First-principles data

[DFT (PBE)] (110)-oriented B1 HfN surface, 9.6 Å slab: surface energy = 2.58 J/m²
[DFT (PBEsol)] Pt2Al3 in P-3m1, (10-10) surface, 11.0 Å film (remark: doubtful: it includes the strain energy of another functional's geometry): surface energy = 2.12 J/m²
[PET-OMat-S (machine-learned potential)] PtCu2 in I4/mmm, (001) surface, 19.6 Å film: surface energy = 1.64 J/m²
[DFT (r2SCAN)] (100)-oriented orthorhombic Si2 Ti1 V1 surface in Immm, 5.1 Å slab (remark: doubtful: it includes the strain energy of another functional's geometry): surface energy = 1.89 J/m²
[SevenNet-0+D3(BJ) (machine-learned potential)] (110)-oriented zincblende InP surface in F-43m, 12.5 Å slab: surface energy = 0.75 J/m²; vs experiment: surface energy = 0.86 J/m² ((110) face, fracture surface energy)
[DFT (PBEsol)] (100)-oriented orthorhombic Ni3 Pd1 surface in Pmmn, 8.3 Å slab: surface energy = 1.98 J/m²
[DFT (PBE)] (101)-oriented L10 AuAg surface, 7.2 Å slab: surface energy = 0.73 J/m²
[DFT (PBEsol)] (311)-oriented face-centered cubic Pd surface, 10.5 Å slab: surface energy = 1.95 J/m²; vs experiment: Pd (fcc, Fm-3m): mean surface energy = 2.1 J/m²
[DFT (PBE)] (11-20)-oriented rhombohedral Al2 Fe4 Nb1 Ta1 surface in R-3m, 4.2 Å slab (remark: doubtful): surface energy = 2.57 J/m²
[DFT (PBEsol)] (110)-oriented tetragonal Al1 Ni1 Ru1 Ti1 surface in P4mm, 4.3 Å slab: surface energy = 2.13 J/m²
[PET-OMat-S (machine-learned potential)] HfZrVN3 in P3m1, (11-20) surface, 6.3 Å film: surface energy = 2.22 J/m²
[vdW-DF-cx] SnPbS2 in P4/mmm, (110) surface, 11.8 Å film (remark: doubtful: it includes the strain energy of another functional's geometry): surface energy = 0.32 J/m²
[PBE+D3(BJ)] CuPt-ordered InGaP2 in R3m, (11-20) surface, 8.0 Å film (remark: doubtful: it includes the strain energy of another functional's geometry): surface energy = 0.88 J/m²
[DFT (PBE)] (001)-oriented tetragonal F2 V1 surface in P42/mnm, 8.2 Å slab: surface energy = 0.95 J/m²
[DFT (PBEsol)] GeSi3C in Cm, (010) surface, 5.3 Å film: surface energy = 1.37 J/m²
[DFT (PBEsol)] Sc2O3 in C2/m, (100) surface, 22.5 Å film: surface energy = 1.06 J/m²
[DFT (PBEsol)] (010)-oriented monoclinic Hf1 O4 Ti1 surface in P21/m, 3.6 Å slab (remark: doubtful: it includes the strain energy of another functional's geometry): surface energy = 0.58 J/m²
[MS2] RuCoAl4 in R-3m, (11-20) surface, 4.0 Å film (remark: doubtful: it includes the strain energy of another functional's geometry): surface energy = 1.68 J/m²
[DFT (PBE)] (11-20)-oriented rhombohedral Co1 Ni1 Si4 surface in R-3m, 7.6 Å slab: surface energy = 1.48 J/m²
[SevenNet-l3i5 (machine-learned potential)] (100)-oriented cubic GeTe surface in Fm-3m, 12.0 Å slab (remark: doubtful: the cells may differ in a second way, such as a distortion that only some of them made, so their differences needn't come from the stated change): surface energy = 0.14 J/m²
[MACE-MPA-0+D3(BJ) (machine-learned potential)] (100)-oriented tetragonal Bi2 Ca4 O1 surface in I4/mmm, 4.7 Å slab: surface energy = 0.89 J/m²
[DFT (PBEsol)] (001)-oriented tetragonal Ba2 O4 Ti1 surface in I4/mmm, 20.2 Å slab (remark: doubtful: it includes the strain energy of another functional's geometry): surface energy = 0.43 J/m²
[DFT (r2SCAN)] Ca2PbO4 in Pbam, (010) surface, 9.7 Å film: surface energy = 1.22 J/m²
[DFT-LDA] (110)-oriented Heusler MnNi2Ge surface in Fm-3m, 8.1 Å slab (remark: doubtful: it includes the strain energy of another functional's geometry): surface energy = 1.82 J/m²
[PET-OMat-S (machine-learned potential)] C14 HfAl2 in P63/mmc, (10-10) surface, 4.5 Å film: surface energy = 1.59 J/m²
[r2SCAN+D3(BJ)] (001)-oriented tetragonal F2 Pb1 surface in P41212, 8.0 Å slab (remark: doubtful: it includes the strain energy of another functional's geometry): surface energy = 0.44 J/m²
[r2SCAN+SOC] (100)-oriented orthorhombic Ge1 Si5 W3 surface in Fmm2, 9.1 Å slab (remark: doubtful: it includes the strain energy of another functional's geometry): surface energy = 2.25 J/m²
[PET-MAD-S 1.6 (machine-learned potential)] (110)-oriented cubic Cu1 Se1 surface in F-43m, 3.8 Å slab: surface energy = 0.46 J/m²
[DFT-LDA] (100)-oriented tetragonal F4 Mg1 Zn1 surface in P-421m, 7.1 Å slab (remark: doubtful: it includes the strain energy of another functional's geometry): surface energy = 0.86 J/m²
[rev-vdW-DF2] (100)-oriented orthorhombic Ge1 O4 Si1 surface in Pmn21, 8.4 Å slab (remark: doubtful: it includes the strain energy of another functional's geometry): surface energy = 2.25 J/m²
[DFT-LDA] (11-20)-oriented trigonal Ca1 Sb2 Zn2 surface in P-3m1, 6.6 Å slab: surface energy = 0.74 J/m²
[DFT (r2SCAN)] (001)-oriented cubic Mn1 Se2 surface in Pa-3, 8.7 Å slab (remark: not the ground state; doubtful: it includes the strain energy of another functional's geometry): surface energy = -0.03 J/m²